Simulation summary

Compound	System	Theory	Remark	¹H isotropic hyperfine coupling constant [MHz]	¹H A-tensor principal value (smallest by absolute value) [MHz]	Principal value of A(¹H) with the second-largest magnitude [MHz]	¹H hyperfine interaction along the principal axis of strongest coupling [MHz]
amorphous InGaZnO4 cooled from the melt at 3 K/ps	H atom (neighbours Zn at 1.81 Å (which has 4 O), Zn at 1.94 Å (4 O); nearest O at 2.32 and 2.58 Å) with the most spin in its sphere at interstitial H (charge 0; as H on metal; nearest metals Zn at 1.8 Å, Zn at 1.9 Å, Ga at 2.5 Å, Zn at 2.8 Å and Ga at 3.2 Å)	LAK on r²SCAN geometries	a learned potential made the glass; the structure isn't a minimum in HSE06; this form is never the stable one in HSE06	766	765	765	767